Computed values

compound, symmetry, case, theory, ionization energy [eV]
(112̄0) CuPt-ordered GaAlAs₂ surface, R3m, thickness t = 4.0 Å, HSE06@PBE, 5.8